At the HSE06 on r²SCAN geometries level, Zn2SnO4 (P4122) with W replacing 12.5% of the Sn atoms, i.e. 1.5×10²¹ W atoms per cm³ (periodic array of neutral dopants, at the undoped r2SCAN lattice, no spin-orbit coupling) (remark: not checked against measurements) shows a mean position of the minority-spin W d resonance in the conduction band with respect to the valence band top of 6.20 eV, a minimum energy of the minority-spin W d band within the conduction band, measured from the valence-band edge of 5.99 eV, an upper edge of the minority-spin W d resonance in the conduction band relative to the VBM of 6.44 eV, a degree of filling of the minority-spin tungsten d impurity level lying in the conduction band of 0.0 % and a W site projection of the spin-minority W d-derived conduction-band state of 62 %.